Q: What does r²SCAN+rVV10 give for the band of the Si-O stretch of OH bonded to Si (mixed with the bend of OH bonded to Si; motion of the slab's own bonds; 6 modes per cell) at the reacting site before the step O-H* + Mo(NMe2)4 → O-Mo(NMe2)3* + HNMe2 on OH-terminated α-cristobalite SiO2(101) with 4.9 single Si-OH groups per nm² (1.6 nm² cell) (remark: such values missed their lab check in r2SCAN+rVV10)?
A: The intensity-weighted mean harmonic frequency is 916 cm^-1 and the vibrational wavenumber in the harmonic approximation with hydrogen exchanged for deuterium is 879 cm^-1.